Simulation summary

| compound | space group | functional | crystallographic density Dx [g cm⁻³] | cohesive energy per atom [eV per atom] |
|---|---|---|---|---|
| monoclinic CuGe2O5 | P2/m, monoclinic | r2SCAN | 6.21 | 4.77 |